Calculated properties

formula  case  theory  remark  molecular adsorption energy (negative if bound) [eV]
methylated a-SiO2 representing SiOCH, with surface densities of 2.8 nm⁻² for Si-CH3 and 1.4 nm⁻² for OH  bis(ethylcyclopentadienyl)ruthenium adsorbed on a full inhibitor layer of (dimethylamino)dimethyl(3,3,3-trifluoropropyl)silane (bound by SiMe2(C2H4CF3)(NMe2) + H* → SiC5H10F3* + C2H7N; 0.7 per nm²), supercell area of 1.45 nm²  optB88-vdW//r2SCAN+rVV10  not checked against measurements; one patch of a glass that a learned potential made; the slab may have a lower form  -1.00